formula  case  functional  remark  result
cyclic surface species [CCHCHCHCH] on the Al termination of NiAl(100)  -  rev-vdW-DF2  this method missed its lab check  E_form using CH₄ gas and H₂ gas as references 4.47 eV
one Ir-for-Si substitution 0.5 Å deep in tetragonal MoSi₂(112) with Si termination  -  r2SCAN+rVV10 on rescaled rev-vdW-DF2 geometries  the same calculation in rev-vdW-DF2 missed its lab check on pure metals; metastable, as a structure with a displaced host atom lies lower  E_f(Ir_Si) with respect to solid Ir and Si 0.49 eV; impurity segregation energy, E(this site) − E(same site type 4.4 Å deep) -2.41 eV
α-cristobalite SiO₂(101) slab bearing 4.9 single silanols (≡Si-OH) per square nanometer of surface  band of the antisymmetric C-H stretch of CH3 bonded to Si (4 modes per cell) at the reacting site after the step O-H* + SiMe3(OEt) → O-SiMe2(OEt)* + CH4, cell area 1.6 nm²  rev-vdW-DF2  not checked against measurements; the product may have lower forms  infrared intensity per cell for polarization perpendicular to the surface 5.9 km/mol
4H-SiC  Ta_Si, 4H polytype, charge 0, spin 1/2, on the quasi-cubic site of Si, about C1 symmetry, nucleus: Si with 4 C at 1.87 to 1.91 Å, 2.99 Å from the atom with the most spin  HSE06  not fully relaxed  N↑ − N↓ in the atom's Voronoi cell 0.017 electrons; integrated s spin density inside the atomic PAW sphere 0.003 electrons; spin-up minus spin-down p occupation in the atom's PAW sphere 0.002 electrons; d-orbital spin population in the atom's PAW sphere 0.003 electrons